Calculated properties

formula	symmetry	theory	remark	mixing energy relative to HfS2 and ZrS2 in the R-3m structure [meV/atom]
rhombohedral ordered Hf0.75Zr0.25S2	R-3m	vdW-DF3-opt1	doubtful: it includes the strain energy of another functional's geometry	0.458